the reaction NH3* → NH2* + H* on Ru(0001) precovered with 0.6 cymene per nm², 1.59 nm² cell, cymene: p-cymene by harmonic transition-state theory on optB88-vdW//rev-vdW-DF2 (remark: the same calculation in rev-vdW-DF2 missed its lab check on clean surfaces' barriers) -> log10 k_f(200 °C) in s⁻¹ 1.3, log10 k_f(300 °C) in s⁻¹ 3.4, log10 k_f(400 °C) in s⁻¹ 4.8, base-10 logarithm of the per-site reverse rate constant in s⁻¹ at 300 °C and unit coverages 1.5
reaction Hacac* → acac* + H* on Al/Rh-terminated RhAl(110), Hacac: acetylacetone (enol), acac: acetylacetonate by harmonic transition-state theory on RPBE//rev-vdW-DF2 (remark: the reactant is unbound in this method, so this means little) -> log10 k_f(200 °C) in s⁻¹ 10.4, log10 k_f(300 °C) in s⁻¹ 10.9, log10 k_f(400 °C) in s⁻¹ 11.4